Simulation summary

DFT-r2SCAN run on WO3 (space group P6mm) finished: volumetric mass density = 6.34 g/cm3, signed distance to the hull of all other phases (positive above) = 17 meV atom⁻¹, atomization energy per atom = 6.40 eV per atom; vs experiment: WO3 (P21/c): density 7.16 g/cm³, cohesive energy 2439.8 kJ/mol (atomisation enthalpy at 298 K)
r²SCAN+rVV10 run on ICl3 (space group P-1) finished: ΔEf = -0.35 eV per atom; vs experiment: formation enthalpy -89.5 kJ/mol (298 K)
r²SCAN+rVV10 run on Hf2Te4O11Cl2 (space group P-1) finished: net magnetic moment μ = 0.00 μ_B/atom
DFT-PBEsol run on PtPd2H2 (space group Pbam) finished: volumetric mass density = 13.28 g/cm3, density of states at the Fermi level = 0.272 per eV per atom
DFT-HSE06 run on LuAgCd2Se4 (space group P3m1) finished: calculated bandgap = 1.76 eV
r²SCAN+rVV10 run on RbCuS (space group Pnma) finished: volume = 31.8 Å^3/atom
DFT-r2SCAN run on TcBa2NaH6 (space group Fm-3m) finished: net magnetic moment μ = 0.00 μ_B/atom
DFT-r2SCAN run on LaSbO2Cl2 (space group Cm) finished: volumetric mass density = 5.07 g/cm3, signed distance to the hull of all other phases (positive above) = 21 meV atom⁻¹, atomization energy per atom = 4.85 eV per atom
r²SCAN+rVV10, for the best-conducting or the mean polarisation run on BaNb3O6 (space group P-62m) finished: lowest plasmon energy ħω_p (highest-conductivity or averaged polarization) = 0.91 eV
DFT-HSE06 run on YBr4O3Cl (space group Pc) finished: calculated bandgap = 2.79 eV
G0W0 with spin-orbit coupling run on KIBr2Cl2 (space group I4cm) finished: calculated bandgap = 3.92 eV
r²SCAN+rVV10 run on RaNaF3 (space group Pm-3m) finished: total (electronic + ionic) dielectric constant = 29.6
r²SCAN+rVV10 run on CdPd5As (space group P4/mmm) finished: spectrally averaged (700–1350 nm) volume-normalised absorption of a small nanosphere in water = 4.5 μm² per μm³, spectrally averaged (400–700 nm) volume-normalised absorption of a small nanosphere in water = 17.4 μm² per μm³
DFT-r2SCAN run on Li3TiS3Br (space group R3m) finished: ΔEf = -1.48 eV per atom
Boltzmann equation in r²SCAN run on SnGaKO4 (space group P21/m), temperature: 300 finished: κl,avg (300 K, phonon BTE, r2SCAN) = 5.24 W m-1 K-1, lowest directional κL at 300 K (r2SCAN) = 2.33 W m-1 K-1, lattice thermal conductivity anisotropy κ_max/κ_min at 300 K (r2SCAN) = 2.9, average frequency-normalised phonon broadening at 300 K at the r2SCAN level = 2.5 %, coherence fraction κC/(κP + κC) at 300 K from r2SCAN BTE calculations = 6 %
DFT-r2SCAN run on Ga2Cu5Nb6 (space group P212121) finished: volumetric mass density = 8.77 g/cm3, signed distance to the hull of all other phases (positive above) = 15 meV atom⁻¹, atomization energy per atom = 5.07 eV per atom, density of states at the Fermi level = 0.69 per eV per atom